Simulation summary

* BiInTe2 in R3m: r²SCAN formation energy -0.3 eV per atom
* O₂₀Sb₄Si₄SrTl₂ in Pc: r2SCAN+rVV10 formation energy -2.2 eV per atom